DFT results

r2SCAN run on BaO6Br2 in C2/c, (110) surface, 12.3 Å film finished: CBM depth below vacuum = 2.19 eV